DFT-PBEsol run on KNaAg2C4N4 (P2/m) finished: volume = 20.1 Å³ per atom
MS0 run on ScS2 (C2/m, no. 12) finished: calculated band gap = 2.09 eV
GW (G0W0@r2SCAN) run on Ba3Ga2O6 (I4/mmm, no. 139) finished: calculated smallest direct gap = 2.975 eV
HSE12 run on RuCoAl (Cmcm, no. 63), +1.6% isotropic strain within the (001) plane finished: calculated band gap = 0.00 eV
PET-MAD-S 1.6+D3(BJ) (machine-learned potential) run on Rb2GeF4Br2 (I4/mmm) (remark: without LO-TO splitting) finished: highest zone-center phonon = 587 cm⁻¹
hybrid DFT (HSE06) run on CsRb3H4Se4 (P1, no. 1) finished: calculated smallest direct gap = 3.624 eV
DFT (r2SCAN) run on Zr2CO (R-3m, no. 166) finished: resistivity times mean free path, ρλ (in the basal plane) = 9.544 10⁻¹⁶ Ω m², resistivity times mean free path, ρλ (along c) = 30.71 10⁻¹⁶ Ω m²
HSE12s run on SnSi7 (P-4m2, no. 115), +0.5% isotropic strain within the (001) plane finished: calculated smallest direct gap = 0.839 eV
DFT-PBEsol run on Hf4CN (I-4m2, no. 119) finished: formation energy = -1.00 eV per atom
DFT (r2SCAN) run on RbZnP (P6_3/mmc, no. 194) finished: hole mass (harmonic mean over directions) = 0.217 m_e
PET-MAD-S 1.6 (machine-learned potential) run on InAl3BiAs3 (Pm, no. 6) finished: lowest optical phonon at the zone centre (negative if imaginary) = 41.45 cm⁻¹
DFT-PBEsol run on Rh5Co (P4/mmm, no. 123), at p = 3 GPa finished: calculated band gap = 0.00 eV
DFT-PBEsol run on NbNi5 (Cmmm) finished: volume = 11.4 Å³ per atom
AFQMC run on KLi2F3 (Immm, no. 71) finished: cohesive energy = 4.254 eV/atom
rVV10 run on GaBr (Cmcm, no. 63) finished: volume = 30.1 Å³ per atom
DFT (r2SCAN) run on chalcopyrite MgSiAs2 finished: lowest optical phonon at the zone centre (negative if imaginary) = 85.83 cm⁻¹
SevenNet-0 (machine-learned potential) run on InGa3P2Sb2 (Amm2, no. 38), with the lattice vectors of InGa3P2As2 finished: lowest optical phonon at the zone centre (negative if imaginary) = 29.37 cm⁻¹
hybrid DFT (HSE06) run on LuPb (Cmcm) finished: formation energy = -0.48 eV per atom
hybrid DFT (HSE06) run on Y6Zn3AlGa2 (Immm, no. 71), uniaxial strain ∥ [001]: +1.2% finished: density of states within about 0.4 eV of the Fermi level = 0.475 states/eV per atom, energy relative to the unstrained cell = 1.196 meV/atom, uniaxial stress, positive in tension = 1.374 GPa
TPSS run on Mg2ZnNi (P4/mmm) finished: formation energy = -0.06 eV per atom
DFT (r2SCAN) run on FeRhF6 (R-3, no. 148) finished: electron effective mass = 1.62 electron masses
DFT-PBEsol run on GaBNAs (Pmc2_1, no. 26) finished: bulk modulus = 141 GPa
hybrid DFT (HSE06) run on Ba2CdSeO6 (Fm-3m, no. 225) finished: electron effective mass = 0.24 electron masses
DFT (r2SCAN) run on GeHfO3 (R3m, no. 160) finished: hole mass (harmonic mean over directions) = 1.518 m_e, highest zone-centre vibration of the computed cell = 820.2 cm⁻¹
DFT-PBEsol run on Mg2GaBiO6 (R3), -3% biaxial strain in the (10-10) plane finished: lowest optical phonon at the zone centre (negative if imaginary) = 177.6 cm⁻¹, mean electronic relative permittivity = 5.108, long-wavelength refractive index (mean over directions) = 2.260
rVV10 run on ScGeSbTe4 (R3m, no. 160) finished: density of states within about 0.2 eV of the Fermi level = 0.094 states/eV per atom, shear modulus (Hill average) = 21.02 GPa, Young's modulus (Hill average) = 52.56 GPa, elastic constant C11 = 70.48 GPa, elastic constant C12 = 21.40 GPa, elastic constant C13 = 22.99 GPa
DFT-PBEsol run on CaYTiPt2 (I-4m2, no. 119) finished: lowest optical phonon at the zone centre (negative if imaginary) = 73.54 cm⁻¹, resistivity from phonons at 300 K (in the basal plane) = 58.05 μΩ cm, resistivity from phonons at 300 K (along c) = 65.73 μΩ cm, electron-phonon coupling constant λ = 0.390, electrons' mean free path at 300 K = 3.625 nm
DFT (r2SCAN) run on ErAlO3 (R-3c, no. 167) finished: hole mass (harmonic mean over directions) = 0.947 m_e, largest spin moment on one atom = 2.954 μB
DFT-PBEsol run on KTaF6 (Fm-3m, no. 225), with the lattice vectors of RbTaF6 (remark: without LO-TO splitting) finished: highest zone-center phonon = 672 cm⁻¹
r2SCAN+D3(BJ)-ATM run on K2YO6Br (Fm-3m, no. 225), with the lattice vectors of K2YO6I (remark: doubtful) finished: mean electronic relative permittivity = 3.927, long-wavelength refractive index (mean over directions) = 1.982
rev-vdW-DF2 run on Ca3Zn2Ga (P4/mmm, no. 123) finished: formation energy = -0.37 eV per atom
DFT-PBEsol run on Mg4S3Te (R3m) (remark: doubtful) finished: mean electronic relative permittivity = 4.666, long-wavelength refractive index (mean over directions) = 2.160